Simulation summary

| Compound | Space group | System | Method | Result |
|---|---|---|---|---|
| thoreaulite (Ta2SnO6) | - | - | HSE06 | computed energy gap 3.12 eV |
| ZnN6 | P2_1/c | (012) slab | r²SCAN+rVV10 | surface energy 0.27 J/m2 |